First-principles data

| formula | symmetry | system | theory | result | measured |
|---|---|---|---|---|---|
| Mg2FeOsO6 | R3 | transition: Curie | HSE06 fit to orders | mean-field Curie temperature by the fit to orders in HSE06 676 K; Curie-Weiss temperature by the fit to orders in HSE06 -692 K; magnon bandwidth by the fit to orders in HSE06 109 meV; spin-wave stiffness by the fit to orders in HSE06 677 meV Å² | - |
| triclinic Cu5FeO4 | No. 2 | transition: Curie | HSE06 fit to orders | mean-field Curie temperature by the fit to orders in HSE06 1107 K; Curie-Weiss temperature by the fit to orders in HSE06 -1222 K; magnon bandwidth by the fit to orders in HSE06 120 meV | - |
| orthorhombic MnF3 | No. 19 | transition: Curie | HSE06 fit to orders | mean-field Curie temperature by the fit to orders in HSE06 24 K; Curie-Weiss temperature by the fit to orders in HSE06 24 K; magnon bandwidth by the fit to orders in HSE06 6 meV; spin-wave stiffness by the fit to orders in HSE06 4 meV Å² | MnF3 (C2/c): Curie-Weiss temperature 8 K (Curie-Weiss fit above about 50 K, magnetic susceptibility) |
| tetragonal La2W2O7 | No. 88 | transition: Curie | HSE06 fit to orders | mean-field Curie temperature by the fit to orders in HSE06 251 K; Curie-Weiss temperature by the fit to orders in HSE06 251 K; magnon bandwidth by the fit to orders in HSE06 102 meV; spin-wave stiffness by the fit to orders in HSE06 119 meV Å² | - |
| monoclinic Cr4SeS5 | No. 5 | transition: Curie | HSE06 fit to orders | mean-field Curie temperature by the fit to orders in HSE06 345 K; Curie-Weiss temperature by the fit to orders in HSE06 344 K; magnon bandwidth by the fit to orders in HSE06 98 meV; spin-wave stiffness by the fit to orders in HSE06 160 meV Å² | - |
| rhombohedral LuFe2CrO6 | No. 146 | transition: Curie | HSE06 fit to orders | mean-field Curie temperature by the fit to orders in HSE06 637 K; Curie-Weiss temperature by the fit to orders in HSE06 -675 K; magnon bandwidth by the fit to orders in HSE06 89 meV; spin-wave stiffness by the fit to orders in HSE06 574 meV Å² | - |